Calculated properties

Compound, System, Method, Ionization energy [eV]
magnesium manganese chloride (Mg2MnCl6), "neutral Cl monovacancy (V_{Cl}) (next to 1 Mg and 2 Mn) in a sheet, 27-atom host supercell", HISS, 5.32